{"compound": "fluorine at the coincidence-site-lattice interface between copper (111) and tantalum-terminated rock-salt TaN(111)", "system": "most stable interstitial configuration, interfacial area of 0.72 nm² per solute, 13:9 surface-cell matching, rotated 13.9°, strains of -2.3% and -2.3% applied to TaN", "method": "DFT-r2SCAN", "remark": "not checked against measurements; an idealized interface, with no sites tried inside the TaN; the partner has distorted", "segregation energy from a substitutional site in bulk Cu (negative if bound) [eV]": -1.49}
{"compound": "interfacial Ru in a coherent heterostructure of Cu(111) and two h-BN layers", "system": "solute on the most compressed Cu site, one per 0.66 nm², 1:1 cell match, 0° rotation, BN strain 0.7% and 0.7%", "method": "r2SCAN+rVV10", "remark": "not checked against measurements; an idealized interface, with no sites tried inside the BN", "segregation energy from a substitutional site in bulk Cu (negative if bound) [eV]": 0.15}
{"compound": "Si at the Σ13 symmetric tilt grain boundary of fcc Cu with boundary plane (431) and tilt axis [-111]", "system": "on the most open Cu site of the GB, 1 solute/0.98 nm²", "method": "DFT-r2SCAN", "remark": "this method missed its lab check", "segregation energy from a substitutional site in bulk Cu (negative if bound) [eV]": 0.10}
{"compound": "Si at the coincidence interface of Cu(001) with TiN(001)", "system": "substituting for Cu 0.8 Å from the interface plane, one solute atom per 0.83 nm², matched at 13:9 surface cells, rotated by 33.7°, TiN strained by 1.5% and 1.5%", "method": "DFT-r2SCAN", "remark": "not checked against measurements; an idealized interface, with no sites tried inside the TiN", "segregation energy from a substitutional site in bulk Cu (negative if bound) [eV]": -0.11}
{"compound": "In at the coincidence-site interface formed by Cu(111) and wurtzite-type AlN(0001) with Al termination", "system": "solute replacing Cu, d = 1.3 Å from the interface plane, solute density 1/0.72 nm⁻², coincidence cell 13:9, twist 13.9°, ε(AlN) = -2.2%, -2.2%", "method": "DFT-r2SCAN", "remark": "not checked against measurements; an idealized interface, with no sites tried inside the AlN", "segregation energy from a substitutional site in bulk Cu (negative if bound) [eV]": -0.13}
{"compound": "Ni at the coincidence-site interface formed by joining Cu(111) to Ti(0001)", "system": "Γ = 1/0.66 atoms/nm², 4:3 interface supercell, twisted by 30°, Ti lattice strained -0.6% and -0.6%", "method": "RPBE", "remark": "not checked against measurements; an idealized interface, with no sites tried inside the Ti", "segregation energy from a substitutional site in bulk Cu (negative if bound) (most stable site) [eV]": -0.27}
{"compound": "Os at the coincidence interface of Cu(111) with β-Si3N4(0001)", "system": "one solute atom per 0.50 nm², matched at 9:1 surface cells, rotated by 0°, Si3N4 strained by -0.3% and -0.3%", "method": "RPBE", "remark": "not checked against measurements; an idealized interface, with no sites tried inside the Si3N4", "segregation energy from a substitutional site in bulk Cu (negative if bound) (most stable site) [eV]": -0.40}
{"compound": "Ru at the coincidence interface of Cu(111) with W(110)", "system": "substituting on the most open Cu site, one solute atom per 1.11 nm², matched at 10:8 surface cells, rotated by 5.3°, W strained by -0.3% and -2.3%", "method": "DFT-r2SCAN", "remark": "not checked against measurements; an idealized interface, with no sites tried inside the W", "segregation energy from a substitutional site in bulk Cu (negative if bound) [eV]": -0.96}